{"compound": "Ba2Se4Si", "space_group": "P2_1/m, #11", "system": "Al_Si", "method": "r2SCAN+rVV10 with HSE06 band edges", "remark": "further charges may be stable", "no. of unpaired electrons for defect charge 0": 1, "no. of unpaired electrons for defect charge -1": 0.00}
{"compound": "InO6Y3", "space_group": "R-3, #148", "system": "Sn_In, Wyckoff site 3a, x = 0, y = 0, z = 0", "method": "r2SCAN with HSE06 band edges", "no. of unpaired electrons for defect charge +1": 0.00, "no. of unpaired electrons for defect charge 0": 1, "no. of unpaired electrons for defect charge -1": 0.00}